{"compound": "anatase TiO2 supercell of 8 formula units with 2 Ga and 1 W substituting for Ti", "system": "lowest arrangement found, stress-free, space group Cm, the ideal anatase cell's axes a ≤ b, single domain at 0 K and fixed strain", "method": "r2SCAN+rVV10 with PBEsol's Born charges and ε∞", "remark": "this method missed its lab check", "isotropic average of the static dielectric tensor": 33.8, "static dielectric constant along a": 38.4, "zero-frequency dielectric constant for E ∥ b": 42.0, "static dielectric constant along c": 21.1}